First-principles data

| crystal | space group | case | functional | result |
|---|---|---|---|---|
| Ag4SbBi | No. 216 | - | HSE06 | calculated band gap 0.00 eV |
| AcHFI | R3m | - | PET-MAD-S 1.6+D3(BJ) (machine-learned potential) | formation energy per atom -2.40 eV per atom |
| Ta4Nb2Mo3W3 | R-3m | 1 + 1 superlattice | r2SCAN | density of states within about 0.4 eV of the Fermi energy 0.642 states/eV per atom |
| MoWFe6 | Amm2 | 1 + 1 superlattice | PBEsol | density of states within about 0.4 eV of the Fermi energy 0.978 states/eV per atom; DOS spin polarization near E_F -10.47 %; largest single-site spin moment (m_max) 2.344 μB |
| IrNiTa2P2 | No. 11 | 4:4 superlattice | PBEsol | formation energy per atom -0.77 eV per atom |
| ordered Sr1.5Ca0.5CuSb | No. 115 | - | PBEsol | formation energy per atom -0.53 eV per atom |
| Bi2SnAl2 | No. 139 | - | vdW-DF-cx | calculated band gap 0.00 eV |
| Mo3V3Si2 | No. 155 | 1:1 superlattice | HSE06 | formation energy per atom -0.55 eV per atom |
| Na2TiAlTe4 | P-3m1 | 1 + 1 superlattice | r²SCAN+SOC | density of states within about 0.4 eV of the Fermi energy 0.308 states/eV per atom; largest single-site spin moment (m_max) 0.931 μB; largest orbital moment magnitude on any atom 0.020 μB |
| Ni5Mn | No. 38 | - | r²SCAN+rVV10 | density of states within about 0.4 eV of the Fermi energy 0.940 states/eV per atom; DOS spin polarization near E_F -65.18 %; largest single-site spin moment (m_max) 3.595 μB |
| ordered Hg0.75Zn0.25Se0.5Te0.5 | No. 156 | - | PBEsol | reflectance R at λ = 589 nm 33.91 %; refractive index n (λ = 589 nm) 3.541; extinction coefficient k at 589 nm 0.899; refractive index n (λ = 193 nm) 1.602; extinction coefficient k at 193 nm 2.076 |
| ordered Cd0.5Hg0.5Se0.25Te0.75 | No. 156 | 4:4 superlattice | SevenNet-l3i5+D3(BJ) (machine-learned potential) | cell volume per atom 33.6 A^3/atom |